Calculated properties

trigonal HfZr2Se3Te3 (P31m, trigonal) | HSE06+D3(BJ) (remark: doubtful: it includes the strain energy of another functional's geometry) | formation energy referenced to the P3m1 phases of ZrSeTe and HfSeTe 0.161 meV per atom